Calculated properties

Compound; Space group; Case; Method; Remark; Result
CF3C(O)CCOH(ads) on Rh(100); -; -; r2SCAN+rVV10//rev-vdW-DF2; the same calculation in rev-vdW-DF2 missed its lab check; "ΔE_ads (negative for stable adsorption) -5.16 eV; formation energy w.r.t. H2O(g) + CH4(g) + HF(g) + H2(g) 5.96 eV"
dissociation of adsorbed HCOOH into adsorbed HCO and OH on Mo(110) with 2.3 ethylcyclopentadienyl (EtCp) per nm² already adsorbed; -; A = 1.75 nm²; rev-vdW-DF2; "this method missed its lab check on clean surfaces' barriers; any barrier to entering the layer is left out"; transition-state level on the energy profile, with the gas-phase reactant as zero -1.12 eV
cubic Cu; No. 225; substitutional-interstitial Ir-C pair (Ir on the Cu site), 108-site supercell, pair separation 4.08 Å, 1 common host neighbor, C coordinated by 6 Cu; r²SCAN; "not checked against measurements; may not be converged with the k-mesh"; binding energy (positive for attraction) 0.009 eV
the reaction Ir(acac)3* → Ir(acac)2* + acac* on Ir(111) precovered with 11.2 Al per nm²; -; 1.61 nm² cell, acac: acetylacetonate; RPBE//rev-vdW-DF2; "the surface itself rearranges; the layer rearranges into a higher form than its reference, and a lower one may exist; the search may have missed a lower arrangement of the layer; DFT didn't follow the whole path; the reactant is unbound in this method, so this means little"; activation barrier relative to the adsorbed reactant 0.33 eV
amorphous indium zinc oxide with an atomic In:Zn ratio of 2:1; -; "O atom (neighbours Zn at 2.03 Å (which has 4 O), In at 2.14 Å (5 O), In at 2.25 Å (6 O), In at 2.29 Å (6 O); 2.67 Å from the defect) at an O vacancy (charge 0; the missing O was bonded to 3 In and 1 Zn; nearest metals In at 1.7 Å, In at 2.2 Å, Zn at 2.3 Å, In at 2.7 Å and Zn at 3.4 Å)"; HSE06 ΔSCF on r2SCAN geometries; "not checked against measurements; a learned potential made the glass; it may ionize in a larger cell"; O 1s chemical shift in binding energy, referenced to the average of all O sites in the defect-free film 0.07 eV
cubic In2O3; -; rhodium on the indium site, on In bonded to 6 O at 2.18 Å on average, magnetization 1 μB per cell at charge +1 and 0 μB per cell at charge 0; HSE; such energies were too low in their lab check; "vertical emission energy for radiative capture of an electron by the defect in charge state +1 0.51 eV; E_abs for electron photoemission to the conduction band from q = 0 (vertical) 1.86 eV"
bare m-HfO2(001) surface; -; "surface Hf atom (bonded to 5 O, and to F of the adsorbate; 0.8 Å below the adsorbate-free surface's top heavy atom) beside intact adsorbed XeF2, coverage = 0.95/nm2"; PBEsol ΔSCF on r2SCAN+rVV10 geometries; "its lab check passed, but had no case like this; the surface is metastable, as it has a lower form; at best metastable, as a reacted form is lower; less sure for a transition metal in a compound"; Hf 4f7/2 binding energy shift relative to the substrate peak 0.17 eV
amorphous Ga-Zn oxide (Ga:Zn = 5:1); -; Ga atom (bonded to 4 O at 1.80 to 1.93 Å), defect-free, quenched sample 7; r²SCAN; "such values missed their lab check; a learned potential made the glass"; "C_Q (e²qQ/h) of ⁷¹Ga -19.1 MHz; EFG asymmetry parameter η 0.75"
am-InGaZnO4; -; "In atom (bonded to 6 O; 3.58 Å from the defect) at an O vacancy with one H 2.1 Å away (charge -1; as H on metal; the missing O was bonded to 1 Ga and 2 Zn; the metals nearest to the vacant site are Zn at 1.4 Å, Ga at 1.6 Å, Zn at 2.8 Å, Zn at 3.4 Å and Zn at 3.6 Å)"; LAK on r2SCAN geometries; "such values missed their lab check, which had only other elements; a learned potential made the glass; metals trap two of the electrons, and in HSE06 such forms are almost never as stable as charge +1"; nuclear quadrupole interaction constant C_Q(¹¹⁵In) 186 MHz
gas-phase dissociative ionization e⁻ + YCp2Br → YCp2⁺ + Br + 2 e⁻; -; -; ωB97M-V//ωB97X-D3(BJ); not checked against measurements; minimum energy thermochemically required for the reaction at 0 K 9.59 eV
reaction [Au(C6H5N3)(H2O)]⁺(aq) ⇌ [Au(C6H4N3)(H2O)](aq) + H⁺(aq); -; ligand, in any protonation state: benzotriazole; r2SCAN-D4/SMD//B3LYP-D4 with 12 explicit outer waters; "the same calculation in ωB97M-V/SMD missed its lab check; the method's mean absolute error on like measurements is 2.6 log units"; acidity constant pK_a at 25 °C 1.8
Si-I; -; substitutional selenium adjacent to the vacancy, ground-state structure at each charge state q; HSE; -; "ΔV_rel (q = -1, E_F = E_V) -15.1 Å³; relaxation volume of the defect with charge -1, electron chemical potential at the CBM -12.2 Å³; (dE_f/dε_∥)_min over orientations, (001) biaxial strain, tension positive, q = -1, E_F = E_VBM 87 meV/%; biaxial strain coefficient of the defect formation energy ((001) plane, tensile positive), highest value over all orientations, charge state -1, Fermi energy at the valence-band edge 174 meV/%; minimum ∂E_form/∂ε over orientations, uniaxial tension along [110] with lateral relaxation, charge state -1, Fermi level at E_v 16 meV/%; maximum strain derivative of the defect formation energy over orientations, uniaxial tension along [110], charge state -1, Fermi level at the VBM 147 meV/%"
first transition state in the aqueous oxidation of the Si-H bond of SiF3-H by peracetic acid with HF; -; "3 further explicit waters, etchant at 1 mol/L, its parts already together, multistep oxidation; at this point: Si-O forms and 3 H transfers"; B3LYP-D4/C-PCM; -; "length of the Si–H bond to the leaving group 1.458 Å; modulus of the imaginary frequency ω_i 135 1/cm; interatomic distance r(Si-O) for the developing bond 2.051 Å; angle θ between the incipient bond and the bond to the leaving group (LG) 85 degrees"
gas-phase dissociative ionization e⁻ + BMe2(CH2Ph) → BMe2 + CH2Ph⁺ + 2 e⁻; -; -; r2SCAN-D4//ωB97X-D3(BJ); not checked against measurements; minimum energy thermochemically required for the reaction at 0 K 10.87 eV
AlI3* ⟶ AlI2* + I* on a 6.4 nm⁻² I-precovered, Al-terminated Al3Ti(110) surface; -; A = 1.4 nm²; optB88-vdW//rev-vdW-DF2; "the same calculation in rev-vdW-DF2 missed its lab check on clean surfaces' barriers; the layer has a lower arrangement that the search missed; the surface itself rearranges; the layer rearranges into a higher form than its reference, and a lower one may exist; only an estimate, as no saddle converged"; "transition-state level on the energy profile, with the gas-phase reactant as zero 1.38 eV; change in apparent activation energy relative to the clean surface, both measured from the gas phase 3.76 eV"
cubic O3Sc2; No. 206; interstitial sulfur atom, at the global minimum of its migration energy profile; GGA-PBEsol; "a rival form or path lies close; not checked against measurements"; "P_min (q = +2, E_F at VBM), lowest principal value of the elastic dipole tensor P_ij (P > 0 for expansion) 14.4 eV; elastic dipole P_mid (intermediate eigenvalue, positive for outward expansion of the crystal), charge +2, E_F = VBM 16.6 eV; largest principal value of the elastic dipole tensor in charge state +2 with the Fermi level at the VBM (positive for lattice expansion) 20.9 eV"